Calculated properties

hybrid DFT (HSE06) predicts that a C vacancy near the interface of SiO2 on 4H-SiC(11-20) (0.8 Å into the 4H-SiC from interface 2, at a site bonded to 1 O + 3 Si) (remark: one site in one model; one charge is only metastable; this method missed its lab check) has a thermodynamic transition level ε(-1/-2) relative to the 4H-SiC valence band maximum of 3.69 eV, an E_CBM − ε(-1/-2) in 4H-SiC of -0.55 eV, a thermodynamic charge-state transition energy (-1/-2) measured from the valence band top of amorphous SiO2 of 5.79 eV and a trap level (-1/-2) below EC of a-SiO2 of 1.68 eV.